Computed values

Within r2SCAN meta-GGA, an O atom (bonded to 2 In and 2 Zn at 1.95 to 2.51 Å) in amorphous ternary oxide containing indium and zinc in a mole ratio of 2 to 1 (undefected host, quenched structure no. 7) (remark: such values missed their lab check; a learned potential made the glass) is found to have an oxygen-17 quadrupolar coupling C_Q of 2.41 MHz and a quadrupolar asymmetry parameter ηQ of 0.07.